Computed values

## monoclinic zirconia, O monovacancy, 4-coordinate O site, mean O–Zr bond length 2.21 Å, spin-only moments 0 μB (charge 0) and 1 μB (charge -1)
HSE06 hybrid DFT results
remark: from an extrapolated curve; such barriers missed their lab check, and real ones can be far lower
classical e⁻ capture barrier (CCD curve crossing, q_initial = 0): 0.05 eV
non-radiative electron-capture barrier by Marcus theory, starting from charge state 0: 0.05 eV

## gaseous AsF⁺, doublet, cation of: arsenic monofluoride
ωB97X-D3(BJ) results
As–F interatomic distance: 1.660 angstrom

## monoclinic (P21/c) ZrO2 with Ga on 12.5% of the cation sites and compensating vacancies on 3.12% of the O sites, clamped to the polar phase's (111) plane at -2% biaxial strain, in its own lowest orientation, one quasi-random Zr28Ga4O62 cell
DFT (PBEsol) results
remark: not checked against measurements; the monoclinic phase is strongly distorted
pseudocubic short-axis length: 5.049 angstrom
length of the middle pseudocubic axis: 5.135 angstrom
longest cell edge in the pseudocubic setting: 5.350 angstrom

## Sc at an Al site of the [1-10] Σ3 (112) symmetric tilt grain boundary in ordered L1_2 Al3Sc, substituting on the most compressed Al site, one antisite atom per 1.64 nm²
r2SCAN meta-GGA results
remark: not checked against measurements
impurity segregation energy with respect to a substitutional lattice site in bulk Al3Sc (negative if bound): -0.46 eV

## interstitial H in a non-crystalline In-Ga-Zn mixed oxide (In:Ga:Zn = 2:1:1 by moles of metal), Q = +1, μ3-hydroxo, r(Zn–O) = 2.08, 2.21 Å, r(In–O) = 2.17 Å, shortest r(H···O′) = 2.41 Å
r2SCAN meta-GGA results
remark: a learned potential made the glass; this method's wavenumbers just missed their lab check
harmonic O-H stretching frequency: 3641 cm⁻¹
r(O–H): 0.972 angstrom
Bader charge on H: 0.58 e

## OsAl (Pm-3m), F migration by the interstitial mechanism
RPBE + harmonic transition-state theory on rescaled r2SCAN geometries and vibrations results
remark: not checked against measurements; most of the impurity would be trapped at vacancies, so a measured diffusivity would be lower
base-10 logarithm of the diffusivity D (m²/s) at 100 °C: -12.6
base-10 logarithm of the diffusivity D (m²/s) at 400 °C: -10.2
base-10 logarithm of the diffusivity D (m²/s) at 800 °C: -9.0
activation energy for diffusion from the Arrhenius slope at 400 °C: 0.41 eV
log₁₀ of the diffusivity prefactor in m²/s at 400 °C: -7.1

## asymmetric Σ75 grain boundary (3 -4 0)/(2 -11 10) (52.2°) of Cu (fcc) with O at the interface, lowest arrangement found, 4.17 solute atoms per nm²
RPBE results
remark: not checked against measurements; the solute changed the boundary's structure
segregation energy from its most stable site in bulk Cu, mean per solute atom (negative if bound): -1.13 eV

## SiIOH(ads) → OH(ads) + SiI(ads) on Mo3Si(110) with Si termination
rev-vdW-DF2 results
length of the breaking O-Si bond in the transition state: 2.21 angstrom
modulus of the imaginary harmonic frequency of the transition structure on a rigid slab: 91 cm⁻¹
transition-state net Bader charge of the adsorbate: -0.78 e
ΔZPE‡ (forward): -0.01 eV

## B substitutional at the Se site of freestanding single-layer 2H-MoSe2
rev-vdW-DF2 results
ground-state charge for electron chemical potential at midgap: -1 e

## orthorhombic AlZr (Cmcm), antisite Al on the Zr sublattice
RPBE + defect scattering theory results
remark: not checked against measurements
average residual resistivity per at.% over crystal directions, dilute limit: 38.0 μΩ cm per at.%

## amorphous phase of SiO2, reaction Si-O + H2O → Si-OH + H-O of one molecule with one Si-O bond, single site chosen for a low-energy product: bond length 1.65 Å, Si under attack with 4 O neighbors, departing O with 2 Si neighbors and a bond angle of 157°
r2SCAN on r2SCAN+rVV10 geometries results
remark: barely checked against measurements; a learned potential made the glass; probably about 0.2 eV too low, to judge by coupled cluster on molecules
transition state energy ETS (referenced to the free gas and pristine glass): 0.58 eV
transition-state energy above the molecule's lowest state beside the bond: 0.47 eV

## InGaZnO4 (amorphous), O atom (bonded to 1 In, 1 Ga and 2 Zn; to 1 In, 1 Ga and 1 Zn without the defect; 2.37 Å from the defect) at an O vacancy holding one H (charge +1; as H on metal; the missing O was bonded to 1 Ga and 2 Zn; nearest metals Zn at 1.9 Å, Zn at 2.1 Å, Ga at 2.1 Å, Zn at 2.8 Å and In at 3.3 Å)
r2SCAN meta-GGA results
remark: such values missed their lab check; a learned potential made the glass; includes a lasting rearrangement of the glass
¹⁷O C_Q: -2.39 MHz
EFG asymmetry parameter η: 0.69

## cubic Bi2Pt3Se2 (I213), crystal structure from r2SCAN
r2SCAN meta-GGA results
ballistic conductance per unit area across the (001) plane: 0.233 ×10¹⁵ S/m²
ballistic conductance per unit area across the (110) plane: 0.228 ×10¹⁵ S/m²
ballistic conductance per unit area across the (111) plane: 0.230 ×10¹⁵ S/m²

## rocksalt titanium carbide (Fm-3m), He hopping between interstitial positions, path: the lowest for long-range travel
r2SCAN meta-GGA results
remark: not checked against measurements
E_mig: 0.42 eV
migration volume ΔVm = ∂Em/∂P: 1.2 Å3
strain derivative of the migration barrier for biaxial strain in the (001) plane (tensile positive), minimum over orientations: -169 meV/%
maximum ∂Em/∂ε_biax over orientations, (001) plane, tensile strain positive: 39 meV/%
lower limit over orientations of the slope of hopping barrier versus tensile strain, uniaxial loading along [100]: -68 meV/%
largest (most positive) strain coefficient of the migration energy among orientations, under uniaxial tension along [100]: 99 meV/%

## cyclo[CH2CH2CH2CH2CH2CH2CH2CH]_ads → cyclo[CH2CH2CH2CH2CH2CH2CHCH]_ads + H_ads at the iridium (211) surface
harmonic transition-state theory on optB88-vdW//rev-vdW-DF2 results
remark: the same calculation in rev-vdW-DF2 missed its lab check on barriers
log10 of the forward rate constant in s⁻¹ at 200 °C: 9.8
log10 of the forward rate constant in s⁻¹ at 300 °C: 10.4
log10 of the forward rate constant in s⁻¹ at 400 °C: 10.9
log10 of the reverse rate constant in s⁻¹ at 300 °C, per site at unit coverages: 2.9

## gas-phase reaction TiCp2Me2 + H2O → TiCp2Me(OH) + CH4
CCSD(T)//PBE0-D3(BJ) results
remark: not checked against measurements; the barrier from the reactants' complex may be much higher
single-step enthalpy barrier at 298 K from separated reactants: 79.2 kJ mol⁻¹

## gas-phase reaction Hdmap → CH3CHCHN(CH3)CH3 + H2O, Hdmap: 1-dimethylamino-2-propanol
RPBE//PBE0-D3(BJ) results
remark: the same calculation in ωB97M-V missed its lab check on main-group barriers
activation enthalpy at 298 K (one step): 233.8 kJ mol⁻¹

## non-crystalline SiO2 layer over a non-crystalline InGaZnO4 underlayer, Si atom (bonded to 3 O at 1.64 to 1.68 Å and 1 N at 1.69 Å; bonded to the added N; at the interface) at an O vacancy with added N (charge -1; 0.9 Å into the amorphous InGaZnO4 from the interface) in a stack
PBEsol ΔSCF on HSE06 geometries results
remark: atoms' shifts narrowly missed their lab check; one small model of the interface; the frozen core made Si's shifts 12% too large in test molecules
defect-induced shift in the Si 2p binding energy of the same atom: -0.91 eV
Si 2p ΔBE, initial-state part (with defect minus without, same atom): -0.75 eV
final-state component of the Si 2p CLS vs. the same atom in the defect-free cell: -0.16 eV

## gaseous Te(SMe)2, name: bis(methanethiolato)tellurium
CCSD(T)//ωB97X-D3(BJ) results
remark: not checked against measurements
VIE: 8.27 eV
IE_ad: 7.91 eV
AEA: 1.07 eV
vertical detachment energy (VDE) of the anion: 2.14 eV

## F solute at the CSL-matched Rh(111)‖Ti(0001) interface, solute coverage 1 atom per 1.00 nm², 16:13 coincidence cell, 13.9° rotation, Ti strained 1.6% and 1.6%
r2SCAN meta-GGA results
remark: this method missed its lab check; an idealized interface, with no sites tried inside the Ti; a lower structure may exist; the conductor would break within itself first
Rice-Wang strengthening energy per solute atom (positive = strengthening, negative = embrittling), solute remaining on the Rh surface: 0.76 eV
change in work of separation per unit area (solute on the Rh fracture surface): 0.12 J m⁻²

## stack of MoS2, WS2 and WS2 (bottom to top) in AbA BcB AbA stacking, site order bottom to top, uppercase = anion, coherently strained layers
DFT-LDA results
remark: not checked against measurements
VBM energy with the top-side vacuum level set to zero: -5.314 eV
conduction band minimum relative to the top vacuum level: -4.313 eV

## Si(100)-(2×1):H with one H bonded to each Si of every dimer, band of the Si-H stretch of SiH bonded to three Si (5 modes per cell) at the reacting site before the step Si-H* + MoCl5 → Si-MoCl4* + HCl, 1.2 nm² supercell
rev-vdW-DF2 results
remark: not checked against measurements
per-cell infrared absorption intensity for light polarized normal to the surface: 87 km/mol

## zincblende gallium arsenide (F-43m), O on the As site neighboring Cu on the Ga site, energetically preferred configuration in each charge state
DD-r2SCAN results
defect relaxation volume in charge state -1 at EF = E_VBM: -20.6 Å3
trace of the relaxation volume tensor for q = -1, EF at the CBM: -38.7 Å3
strain derivative of the defect formation energy, dE_f/dε, for biaxial tension in the (001) plane, q = -1, EF at the VBM: 110 meV/%
rate of change of the formation energy with uniaxial-stress tensile strain along [110], q = -1, Fermi energy at the valence band edge, lowest value over orientations: 30 meV/%
maximum strain derivative of the defect formation energy over orientations, uniaxial tension along [110], charge state -1, Fermi level at the VBM: 78 meV/%

## gas-phase dissociative electron attachment e⁻ + Mo(NtBu)2(NH2)2 → Mo(NtBu)2(NH2)⁻ + NH2
B2GP-PLYP-D3(BJ)//ωB97X-D3(BJ) results
remark: not checked against measurements
reaction threshold energy from thermochemistry at 0 K: 2.71 eV